Computed values

[ωB97X-D3(BJ)] gas-phase oxidative addition Ir(C2H4)Cp + Cl2 → Ir(C2H4)CpCl2: Hirshfeld charge on the Ir in the first reactant = 0.16 e, Cl-Cl distance (reacting bond in the second reactant) = 1.98 Å, Cl-Cl Mayer bond order (reacting bond in the second reactant) = 1.10, Hirshfeld charge on the Cl at the reaction site in the second reactant = 0 e